Simulation summary

3C-CSi, Sc$_{\mathrm{Si}}$ center, minimum-energy configuration at every charge state by r²SCAN (remark: the spin is unsure; not checked against measurements) => P$_{min}$ (q = +1, E$_F$ at VBM), lowest principal value of the elastic dipole tensor P$_{ij}$ (P > 0 for expansion) 12.6 eV, elastic dipole P$_{mid}$ (intermediate eigenvalue, positive for outward expansion of the crystal), charge +1, E$_F$ = VBM 13.0 eV, largest principal value of the elastic dipole tensor in charge state +1 with the Fermi level at the VBM (positive for lattice expansion) 14.0 eV
gas-phase ligand-exchange reaction SnCl$_2$ + SiF$_4$ → SnClF + SiClF$_3$ by CCSD(T)//ωB97X-D3(BJ) (remark: not checked against measurements; its basis overbinds saddles with such heavy atoms, so the barrier is probably too low) => enthalpy change at 298 K from the separated reactants to the singlet activated complex of step 2 of 2 71.4 kJ mol⁻¹